Relaxed structures from a DFT study of the reaction Ir(EtCp)(cod)* → Ir(EtCp)* + cod* on Ir(111) precovered with 3.7 NH per nm²

They can include metastable forms and reference structures, such as a clean host or a free molecule. Learned potentials proposed many of the starting structures, and made any amorphous part.

A slab (H6Ir150N6), relaxed in rev-vdW-DF2 with the first 100 atoms held:
162
Lattice="13.643 0 0 -6.8215 11.8152 0 0 0 32.5" pbc="T T F"
Ir 1.364 0.788 6
Ir 4.093 0.788 6
Ir 6.821 0.788 6
Ir 9.55 0.788 6
Ir 12.279 0.788 6
Ir 0 3.151 6
Ir 2.729 3.151 6
Ir 5.457 3.151 6
Ir 8.186 3.151 6
Ir 10.914 3.151 6
Ir -1.364 5.514 6
Ir 1.364 5.514 6
Ir 4.093 5.514 6
Ir 6.822 5.514 6
Ir 9.55 5.514 6
Ir -2.729 7.877 6
Ir 0 7.877 6
Ir 2.729 7.877 6
Ir 5.457 7.877 6
Ir 8.186 7.877 6
Ir -4.093 10.24 6
Ir -1.364 10.24 6
Ir 1.364 10.24 6
Ir 4.093 10.24 6
Ir 6.822 10.24 6
Ir 0 0 8.228
Ir 2.729 0 8.228
Ir 5.457 0 8.228
Ir 8.186 0 8.228
Ir 10.914 0 8.228
Ir -1.364 2.363 8.228
Ir 1.364 2.363 8.228
Ir 4.093 2.363 8.228
Ir 6.822 2.363 8.228
Ir 9.55 2.363 8.228
Ir -2.729 4.726 8.228
Ir 0 4.726 8.228
Ir 2.729 4.726 8.228
Ir 5.457 4.726 8.228
Ir 8.186 4.726 8.228
Ir -4.093 7.089 8.228
Ir -1.364 7.089 8.228
Ir 1.364 7.089 8.228
Ir 4.093 7.089 8.228
Ir 6.821 7.089 8.228
Ir -5.457 9.452 8.228
Ir -2.729 9.452 8.228
Ir 0 9.452 8.228
Ir 2.729 9.452 8.228
Ir 5.457 9.452 8.228
Ir 0 1.575 10.456
Ir 2.729 1.575 10.456
Ir 5.457 1.575 10.456
Ir 8.186 1.575 10.456
Ir 10.914 1.575 10.456
Ir -1.364 3.938 10.456
Ir 1.364 3.938 10.456
Ir 4.093 3.938 10.456
Ir 6.822 3.938 10.456
Ir 9.55 3.938 10.456
Ir -2.729 6.301 10.456
Ir 0 6.301 10.456
Ir 2.729 6.301 10.456
Ir 5.457 6.301 10.456
Ir 8.186 6.301 10.456
Ir -4.093 8.665 10.456
Ir -1.364 8.665 10.456
Ir 1.364 8.665 10.456
Ir 4.093 8.665 10.456
Ir 6.821 8.665 10.456
Ir -5.457 11.027 10.456
Ir -2.729 11.027 10.456
Ir 0 11.027 10.456
Ir 2.729 11.027 10.456
Ir 5.457 11.027 10.456
Ir 1.364 0.788 12.684
Ir 4.093 0.788 12.684
Ir 6.821 0.788 12.684
Ir 9.55 0.788 12.684
Ir 12.279 0.788 12.684
Ir 0 3.151 12.684
Ir 2.729 3.151 12.684
Ir 5.457 3.151 12.684
Ir 8.186 3.151 12.684
Ir 10.914 3.151 12.684
Ir -1.364 5.514 12.684
Ir 1.364 5.514 12.684
Ir 4.093 5.514 12.684
Ir 6.822 5.514 12.684
Ir 9.55 5.514 12.684
Ir -2.729 7.877 12.684
Ir 0 7.877 12.684
Ir 2.729 7.877 12.684
Ir 5.457 7.877 12.684
Ir 8.186 7.877 12.684
Ir -4.093 10.24 12.684
Ir -1.364 10.24 12.684
Ir 1.364 10.24 12.684
Ir 4.093 10.24 12.684
Ir 6.822 10.24 12.684
Ir 5.46 0.003 14.893
Ir 8.194 0.004 14.924
Ir 1.366 2.353 14.903
Ir 4.094 2.353 14.892
Ir 6.824 2.354 14.92
Ir 9.547 2.36 14.865
Ir 12.273 2.359 14.906
Ir -0.005 4.726 14.882
Ir 2.73 4.726 14.888
Ir 5.461 4.727 14.89
Ir 8.191 4.728 14.921
Ir 10.905 4.73 14.913
Ir -4.095 7.092 14.864
Ir -1.378 7.102 14.914
Ir 1.363 7.09 14.89
Ir 4.098 7.099 14.902
Ir 6.832 7.099 14.913
Ir -5.449 9.45 14.903
Ir 5.457 9.449 14.888
Ir -2.729 9.46 14.927
Ir -0.003 9.46 14.895
Ir 2.73 9.456 14.889
Ir -4.092 11.81 14.928
Ir 4.097 11.814 14.925
Ir 6.819 11.808 14.912
Ir 8.134 1.546 17.144
Ir -0.001 1.627 17.076
Ir 2.683 1.61 17.147
Ir 1.38 3.94 17.073
Ir 9.543 3.939 17.14
Ir -1.327 3.959 17.074
Ir 4.074 3.99 17.077
Ir 6.77 3.953 17.076
Ir -0.005 6.3 17.07
Ir 2.724 6.293 17.074
Ir 5.453 6.316 17.068
Ir -4.093 8.646 17.136
Ir -1.332 8.643 17.14
Ir 1.359 8.601 17.075
Ir -5.469 11.011 17.13
Ir 2.691 11 17.135
Ir 5.474 1.641 17.174
Ir 10.956 1.594 17.155
Ir -2.676 6.263 17.163
Ir 8.134 6.267 17.158
Ir 4.056 8.594 17.181
Ir 6.81 8.626 17.164
Ir 0.067 11.019 17.184
Ir -2.796 10.999 17.293
Ir 5.448 11.08 17.293
N 4.07 0.894 18.411
N 9.534 2.342 18.371
N 9.553 7.05 18.37
N -1.294 10.197 18.414
N 3.997 10.185 18.42
N 6.879 10.191 18.433
H 4.061 0.937 19.435
H 9.524 2.35 19.395
H 9.559 7.033 19.395
H -1.266 10.177 19.438
H 3.979 10.176 19.444
H 6.904 10.183 19.458
